Calculated properties

compound & case & functional & remark & result \\
\hline
amorphous In-Ga mixed oxide with a molar In-to-Ga ratio of 1:5 & Ga atom (neighbours O at 1.83, 1.85, 1.88 and 1.90 Å; nearest metal Ga at 3.05 Å; 4.72 Å from the defect) at an O vacancy (charge +1; the missing O was bonded to 3 Ga; nearest metals Ga at 1.7 Å, Ga at 1.9 Å, Ga at 2.3 Å, In at 3.5 Å and Ga at 3.7 Å) & r2SCAN & a learned potential made the glass; this form is never the stable one in HSE06 & s contribution to the local spin moment in the PAW sphere 0.002 electrons; p-electron spin moment of the atom within its PAW sphere 0.003 electrons; d-orbital spin population in the atom's PAW sphere 0.001 electrons \\
a-InGaZnO4 (cooling rate 3 K/ps) & H atom (neighbours Zn at 1.81 Å (which has 4 O), Zn at 1.94 Å (4 O); nearest O at 2.32 and 2.58 Å) with the most spin in its sphere at interstitial H (charge 0; as H on metal; nearest metals Zn at 1.8 Å, Zn at 1.9 Å, Ga at 2.5 Å, Zn at 2.8 Å and Ga at 3.2 Å) & LAK on r²SCAN geometries & a learned potential made the glass; the structure isn't a minimum in HSE06; this form is never the stable one in HSE06 & s contribution to the local spin moment in the PAW sphere 0.200 electrons \\
amorphous Ga2O3 & O atom (neighbours Ga at 1.82 Å (which has 4 O), Ga at 1.91 Å (4 O), Ga at 2.05 Å (5 O); 1.87 Å from the defect) at an O vacancy (charge +1; the missing O was bonded to 3 Ga; nearest metals Ga at 1.7 Å, Ga at 2.0 Å, Ga at 2.3 Å, Ga at 3.3 Å and Ga at 3.3 Å) & LAK on r²SCAN geometries & a learned potential made the glass; this form is never the stable one in HSE06 & s contribution to the local spin moment in the PAW sphere 0.007 electrons; p-electron spin moment of the atom within its PAW sphere 0.061 electrons \\
amorphous Ga-Zn mixed oxide with a molar Ga-to-Zn ratio of 5:1 & O atom (neighbours Ga at 1.84 Å (which has 3 O), Ga at 1.87 Å (4 O), Zn at 2.20 Å (5 O), Zn at 2.23 Å (5 O); 2.95 Å from the defect) at an O vacancy (charge +1; the missing O was bonded to 3 Ga; nearest metals Ga at 1.7 Å, Ga at 1.9 Å, Ga at 2.1 Å, Ga at 2.8 Å and Zn at 3.1 Å) & HSE06 on r²SCAN geometries & a learned potential made the glass; this form is never the stable one in HSE06 & s contribution to the local spin moment in the PAW sphere 0.004 electrons; p-electron spin moment of the atom within its PAW sphere 0.054 electrons \\
amorphous In-Ga-Zn-O (In:Ga:Zn = 1:1:4) & Ga atom (neighbours O at 1.81, 1.82 and 1.93 Å; nearest metal Zn at 2.96 Å; 1.62 Å from the defect) with the most spin in its sphere at an O vacancy (charge +1; the missing O was bonded to 2 Ga and 1 Zn; nearest metals Ga at 1.6 Å, Zn at 1.8 Å, Ga at 2.0 Å, Ga at 3.3 Å and Ga at 3.4 Å) & r2SCAN & a learned potential made the glass; it may ionize in a larger cell; this form is never the stable one in HSE06 & s contribution to the local spin moment in the PAW sphere 0.069 electrons; p-electron spin moment of the atom within its PAW sphere 0.077 electrons; d-orbital spin population in the atom's PAW sphere 0.013 electrons \\
amorphous In-Ga mixed oxide with a molar In-to-Ga ratio of 3:1 & O atom (neighbours Ga at 1.92 Å (which has 4 O), Ga at 1.92 Å (3 O), In at 2.39 Å (7 O), In at 2.44 Å (6 O); 3.07 Å from the defect) at an O vacancy (charge +1; the missing O was bonded to 2 In and 1 Ga; nearest metals Ga at 1.8 Å, In at 2.5 Å, In at 2.6 Å, Ga at 2.9 Å and In at 3.6 Å) & r2SCAN & a learned potential made the glass; it may ionize in a larger cell; this form is never the stable one in HSE06 & s contribution to the local spin moment in the PAW sphere 0.005 electrons; p-electron spin moment of the atom within its PAW sphere 0.050 electrons \\
amorphous In-Ga-Zn oxide (In:Ga:Zn = 4:1:1) & In atom (neighbours O at 2.08, 2.12, 2.22, 2.27 and 2.32 Å; nearest metal In at 2.83 Å; 1.8 Å from the defect) with the most spin in its sphere at an O vacancy (charge +1; the missing O was bonded to 3 In; nearest metals In at 1.8 Å, In at 2.3 Å, In at 2.7 Å, In at 3.8 Å and In at 3.9 Å) & r2SCAN & a learned potential made the glass; it may ionize in a larger cell; this form is never the stable one in HSE06 & s contribution to the local spin moment in the PAW sphere 0.052 electrons; p-electron spin moment of the atom within its PAW sphere 0.037 electrons; d-orbital spin population in the atom's PAW sphere 0.006 electrons \\
amorphous In-Ga-Zn-O (In:Ga:Zn = 2:3:1) & In atom (neighbours O at 2.06, 2.10, 2.16, 2.24, 2.27 and 2.36 Å; nearest metal Ga at 3.15 Å; 5.46 Å from the defect) at an O vacancy (charge +1; the missing O was bonded to 1 In and 2 Ga; nearest metals Ga at 1.7 Å, In at 2.1 Å, Ga at 2.3 Å, Ga at 3.2 Å and Ga at 3.7 Å) & HSE06 on r²SCAN geometries & a learned potential made the glass; this form is never the stable one in HSE06 & s contribution to the local spin moment in the PAW sphere 0.002 electrons; p-electron spin moment of the atom within its PAW sphere 0.001 electrons; d-orbital spin population in the atom's PAW sphere 0.001 electrons \\
amorphous Ga-Zn mixed oxide with a molar Ga-to-Zn ratio of 1:1 & Ga atom (neighbours O at 1.79, 1.83 and 1.86 Å; nearest metal Zn at 2.78 Å; 1.91 Å from the defect) with the most spin in its sphere at an O vacancy (charge +1; the missing O was bonded to 1 Ga and 2 Zn; nearest metals Zn at 1.7 Å, Ga at 1.9 Å, Zn at 2.1 Å, Ga at 3.1 Å and Ga at 3.4 Å) & r2SCAN & a learned potential made the glass; this form is never the stable one in HSE06 & s contribution to the local spin moment in the PAW sphere 0.057 electrons; p-electron spin moment of the atom within its PAW sphere 0.094 electrons; d-orbital spin population in the atom's PAW sphere 0.014 electrons \\
amorphous In-Ga-Zn-O (In:Ga:Zn = 1:2:1) & O atom (neighbours Ga at 1.80 Å (which has 3 O), In at 2.15 Å (5 O), In at 2.25 Å (6 O); 2.72 Å from the defect) at an O vacancy holding one H (charge 0; as H on metal; the missing O was bonded to 1 In, 1 Ga and 1 Zn; nearest metals In at 2.0 Å, Zn at 2.1 Å, Ga at 2.5 Å, Ga at 3.2 Å and Zn at 3.5 Å) & r2SCAN & a learned potential made the glass; this form is never the stable one in HSE06 & s contribution to the local spin moment in the PAW sphere 0.005 electrons; p-electron spin moment of the atom within its PAW sphere 0.078 electrons \\
amorphous In-Ga mixed oxide with a molar In-to-Ga ratio of 1:2 & O atom (neighbours Ga at 1.91 Å (which has 4 O), Ga at 1.91 Å (4 O), Ga at 1.94 Å (5 O); 2.4 Å from the defect) at an O vacancy holding two H (charge +1; as two H on metals; the missing O was bonded to 1 In and 2 Ga; nearest metals Ga at 1.8 Å, In at 2.4 Å, In at 3.1 Å, Ga at 3.3 Å and Ga at 3.4 Å) & r2SCAN & a learned potential made the glass; this form is never the stable one in HSE06 & s contribution to the local spin moment in the PAW sphere 0.003 electrons; p-electron spin moment of the atom within its PAW sphere 0.031 electrons \\
amorphous In-Zn oxide (In:Zn = 2:1) & In atom (neighbours O at 2.06, 2.08, 2.10, 2.19 and 2.23 Å; nearest metal Zn at 3.20 Å; 4.65 Å from the defect) at an O vacancy (charge +1; the missing O was bonded to 1 In and 3 Zn; nearest metals Zn at 1.9 Å, Zn at 2.4 Å, In at 2.4 Å, Zn at 2.5 Å and In at 3.3 Å) & LAK on r²SCAN geometries & a learned potential made the glass; this form is never the stable one in HSE06 & s contribution to the local spin moment in the PAW sphere -0.002 electrons; p-electron spin moment of the atom within its PAW sphere -0.002 electrons; d-orbital spin population in the atom's PAW sphere 0.000 electrons \\
amorphous In-Ga-Zn-O (In:Ga:Zn = 1:1:2) & Ga atom (neighbours O at 1.85, 1.86, 1.87 and 1.90 Å; nearest metal Zn at 3.00 Å; 4.74 Å from the defect) at an O vacancy (charge +1; the missing O was bonded to 1 Ga and 2 Zn; nearest metals Ga at 1.8 Å, Zn at 2.0 Å, Zn at 2.4 Å, Zn at 3.5 Å and Zn at 3.7 Å) & HSE06 on r²SCAN geometries & a learned potential made the glass; this form is never the stable one in HSE06 & s contribution to the local spin moment in the PAW sphere 0.001 electrons; p-electron spin moment of the atom within its PAW sphere 0.001 electrons; d-orbital spin population in the atom's PAW sphere 0.001 electrons \\
amorphous In-Ga-Zn-O (In:Ga:Zn = 1:3:2) & Zn atom (neighbours O at 1.88, 1.91 and 2.20 Å; nearest metal Ga at 2.74 Å; 4.56 Å from the defect) at an O vacancy holding one H (charge 0; as H on metal; the missing O was bonded to 3 Ga; nearest metals Ga at 1.9 Å, Ga at 1.9 Å, Ga at 2.5 Å, Ga at 3.3 Å and Ga at 3.3 Å) & r2SCAN & a learned potential made the glass; this form is never the stable one in HSE06 & s contribution to the local spin moment in the PAW sphere 0.038 electrons; p-electron spin moment of the atom within its PAW sphere 0.043 electrons; d-orbital spin population in the atom's PAW sphere 0.017 electrons \\
amorphous In-Zn mixed oxide with a molar In-to-Zn ratio of 1:2 & Zn atom (neighbours O at 1.95, 1.96, 1.98 and 2.04 Å; nearest metal Zn at 2.74 Å; 3.92 Å from the defect) at an O vacancy holding one H (charge 0; as H on metal; the missing O was bonded to 4 Zn; nearest metals Zn at 1.7 Å, Zn at 1.8 Å, Zn at 2.3 Å, Zn at 3.2 Å and Zn at 3.4 Å) & HSE06 on r²SCAN geometries & a learned potential made the glass; this form is never the stable one in HSE06 & s contribution to the local spin moment in the PAW sphere 0.000 electrons; p-electron spin moment of the atom within its PAW sphere 0.002 electrons; d-orbital spin population in the atom's PAW sphere 0.009 electrons \\
amorphous Ga-Zn mixed oxide with a molar Ga-to-Zn ratio of 2:1 & Ga atom (neighbours O at 1.86, 1.87, 1.91 and 2.11 Å; nearest metal Ga at 2.65 Å; 4.86 Å from the defect) at an O vacancy holding one H (charge 0; as H on metal; the missing O was bonded to 2 Ga and 2 Zn; nearest metals Zn at 1.7 Å, Ga at 2.1 Å, Zn at 2.4 Å, Ga at 2.5 Å and Ga at 3.5 Å) & r2SCAN & a learned potential made the glass; this form is never the stable one in HSE06 & s contribution to the local spin moment in the PAW sphere 0.043 electrons; p-electron spin moment of the atom within its PAW sphere 0.030 electrons; d-orbital spin population in the atom's PAW sphere 0.014 electrons \\
amorphous In-Ga-Zn oxide (In:Ga:Zn = 2:1:1) & O atom (neighbours Zn at 1.93 Å (which has 4 O), In at 2.13 Å (5 O), In at 2.22 Å (6 O), In at 2.61 Å (5 O); 2.62 Å from the defect) at an O vacancy (charge +1; the missing O was bonded to 2 In and 2 Zn; nearest metals Zn at 1.8 Å, Zn at 1.9 Å, In at 2.0 Å, In at 2.4 Å and Ga at 3.7 Å) & r2SCAN & a learned potential made the glass; it may ionize in a larger cell; this form is never the stable one in HSE06 & s contribution to the local spin moment in the PAW sphere 0.010 electrons; p-electron spin moment of the atom within its PAW sphere 0.058 electrons \\
amorphous In-Zn mixed oxide with a molar In-to-Zn ratio of 1:1 & In atom (neighbours O at 2.04, 2.07, 2.30 and 2.43 Å; nearest metal Zn at 2.80 Å; 1.98 Å from the defect) with the most spin in its sphere at an O vacancy (charge +1; the missing O was bonded to 1 In and 2 Zn; nearest metals Zn at 1.8 Å, In at 2.0 Å, Zn at 2.3 Å, Zn at 3.4 Å and Zn at 3.5 Å) & LAK on r²SCAN geometries & a learned potential made the glass; this form is never the stable one in HSE06 & s contribution to the local spin moment in the PAW sphere 0.111 electrons; p-electron spin moment of the atom within its PAW sphere 0.097 electrons; d-orbital spin population in the atom's PAW sphere -0.001 electrons \\
amorphous In-Ga-Zn-O (In:Ga:Zn = 10:1:1) & In atom (neighbours O at 2.08, 2.14, 2.17, 2.21, 2.27 and 2.31 Å; nearest metal In at 3.21 Å; 4.69 Å from the defect) at an O vacancy (charge +1; the missing O was bonded to 4 In; nearest metals In at 2.2 Å, In at 2.2 Å, In at 2.3 Å, In at 2.3 Å and In at 3.4 Å) & r2SCAN & a learned potential made the glass; it may ionize in a larger cell; this form is never the stable one in HSE06 & s contribution to the local spin moment in the PAW sphere 0.006 electrons; p-electron spin moment of the atom within its PAW sphere 0.002 electrons; d-orbital spin population in the atom's PAW sphere 0.001 electrons \\
amorphous In-Ga-Zn oxide (In:Ga:Zn = 1:3:6) & Zn atom (neighbours O at 1.87, 1.88 and 1.94 Å; H at 1.66 Å; nearest metal Zn at 3.06 Å; 1.66 Å from the defect) at interstitial H (charge 0; as H on metal; nearest metals Zn at 1.7 Å, Zn at 1.7 Å, Zn at 2.8 Å, Zn at 3.0 Å and Zn at 3.1 Å) & r2SCAN & a learned potential made the glass; the structure isn't a minimum in HSE06; this form is never the stable one in HSE06 & s contribution to the local spin moment in the PAW sphere -0.008 electrons; p-electron spin moment of the atom within its PAW sphere 0.016 electrons; d-orbital spin population in the atom's PAW sphere 0.056 electrons \\
amorphous In-Ga-Zn-O (In:Ga:Zn = 2:2:1) & Zn atom (neighbours O at 1.99, 2.02, 2.03 and 2.07 Å; H at 2.06 Å; nearest metal Zn at 2.92 Å; 2.06 Å from the defect) at interstitial H (charge 0; as H on metal; nearest metals Zn at 2.0 Å, Zn at 2.1 Å, Ga at 2.8 Å, Zn at 2.9 Å and Ga at 3.0 Å) & LAK on r²SCAN geometries & a learned potential made the glass; this form is never the stable one in HSE06 & s contribution to the local spin moment in the PAW sphere -0.004 electrons; p-electron spin moment of the atom within its PAW sphere 0.004 electrons; d-orbital spin population in the atom's PAW sphere 0.024 electrons \\
amorphous Ga-Zn mixed oxide with a molar Ga-to-Zn ratio of 1:2 & Zn atom (neighbours O at 1.87, 1.93 and 1.94 Å; nearest metal Ga at 2.79 Å; 1.6 Å from the defect) at an O vacancy (charge +1; the missing O was bonded to 1 Ga and 2 Zn; nearest metals Zn at 1.6 Å, Ga at 1.8 Å, Zn at 2.4 Å, Ga at 3.2 Å and Zn at 3.4 Å) & LAK on r²SCAN geometries & a learned potential made the glass; this form is never the stable one in HSE06 & s contribution to the local spin moment in the PAW sphere 0.022 electrons; p-electron spin moment of the atom within its PAW sphere 0.046 electrons; d-orbital spin population in the atom's PAW sphere 0.018 electrons \\
amorphous In-Ga-Zn oxide (In:Ga:Zn = 4:2:3) & In atom (neighbours O at 2.02, 2.15, 2.15, 2.23 and 2.37 Å; nearest metal Zn at 2.96 Å; 2.27 Å from the defect) at an O vacancy holding one H (charge 0; as H on metal; the missing O was bonded to 1 In, 1 Ga and 2 Zn; nearest metals In at 1.7 Å, In at 2.2 Å, In at 2.3 Å, Zn at 2.9 Å and Ga at 3.4 Å) & LAK on r²SCAN geometries & a learned potential made the glass; this form is never the stable one in HSE06 & s contribution to the local spin moment in the PAW sphere 0.017 electrons; p-electron spin moment of the atom within its PAW sphere 0.029 electrons; d-orbital spin population in the atom's PAW sphere 0.010 electrons \\
amorphous In-Ga-Zn oxide (In:Ga:Zn = 3:2:1) & O atom (neighbours Ga at 1.92 Å (which has 3 O), In at 2.16 Å (5 O), Zn at 2.19 Å (5 O), In at 2.32 Å (6 O); 3.04 Å from the defect) at an O vacancy holding one H (charge 0; as H on metal; the missing O was bonded to 2 In, 1 Ga and 1 Zn; nearest metals Ga at 1.9 Å, In at 2.4 Å, Zn at 2.5 Å, In at 2.6 Å and In at 3.6 Å) & r2SCAN & a learned potential made the glass; it may ionize in a larger cell; this form is never the stable one in HSE06 & s contribution to the local spin moment in the PAW sphere 0.004 electrons; p-electron spin moment of the atom within its PAW sphere 0.038 electrons \\